Simulation summary

Calculations on KCu(CO3)F (#26) with r2SCAN and HSE06 yield a static dielectric constant κ of 5.8.